Computed values

O3Se5Zn4 (space group P-43m, No. 215) was studied in MACE-MPA-0 (machine-learned potential), where its volume equals 17.3 Å³ per atom.